Simulation summary

r²SCAN with HSE06 band edges gives a praseodymium-for-aluminum substitution in 3C-AlN (at the chemical potential limit most favorable to the defect) a formation energy (EF = Eg/2) of 3.26 eV.
r²SCAN with HSE06 band edges gives the oxygen vacancy (VO) in BaIn2O4 [P2_1/m] (at (0.64, 0.25, 0.07), Wyckoff 2e, for the growth condition that minimizes the defect's E_f) (remark: further charges may be stable) a formation energy (EF = Eg/2) of -0.41 eV.
r²SCAN with HSE06 band edges predicts that Ge on Ga's site in FeGa3 [P42/mnm] (site 8j at 0.34 0.34 0.26, in the growth that favours it most) has a formation energy (EF = Eg/2) of 0.04 eV.
r²SCAN with HSE06 band edges predicts that an arsenic-on-titanium antisite (AsTi) in As2O7Ti [C2/c] (growth conditions most conducive to defect formation) (remark: further charges may be stable) has a formation energy (EF = Eg/2) of 0.27 eV.